Cs2Zn2STe2 in C2/m by PET-OMat-S (machine-learned potential) → lowest optical phonon at the zone centre (negative if imaginary) 27.95 cm⁻¹
cadmium zinc sulfide CdZn2S3 in Cmc2_1, #36 by MACE-MPA-0 (machine-learned potential) → volume 22.0 Å³/atom
ordered ScSe0.8S0.2 in Immm, #71 by DFT-r2SCAN → formation energy -1.88 eV/atom
FeSi-type AlPt, Ag_Pt, 1 in every 16 substituted by DFT-HSE06 → substitution energy 1.97 eV
ordered CdS0.6Te0.4 in Cm, #8, P_S (site 2 of 3), 1 in every 9 substituted by WC → theoretical gap between filled and empty levels 0.000 eV
intermetallic Pt2NiCuAl6 in Cm, #8, (010)-oriented surface, film 6.2 angstroms in thickness by DFT-r2SCAN (remark: doubtful) → density of states within about 0.2 eV of the Fermi level 0.391 states/eV per atom
AlB2-type YB2 in P6/mmm, (10-11) surface, 15.9 Å film by r2SCAN+D3(BJ) → work function 3.20 eV
intermetallic TiRuFeAl in F-43m, #216, Os_Ru, 1 in every 8 substituted by DFT-r2SCAN → density of states within about 0.4 eV of the Fermi level 0.781 states/eV per atom, spin polarisation near the Fermi level -70.05 %, net spin moment of the cell 7.278 μB, largest spin moment on one atom 1.632 μB
tantalum nickel germanide TaNiGe in Pnma, #62, (001)-oriented surface, film 14.2 angstroms in thickness by DFT-PBEsol → density of states within about 0.2 eV of the Fermi level 0.765 states/eV per atom
intermetallic SrMgIn3 in I-4m2, #119, (100)-oriented surface, film 4.7 angstroms in thickness by SCAN+rVV10 → theoretical band gap 0.00 eV
SbSe2 in C2/m by DSH → theoretical band gap 1.15 eV
tantalum niobium vanadium oxide TaNbVO6 in Cm, #8 by DFT-r2SCAN → theoretical band gap 0.73 eV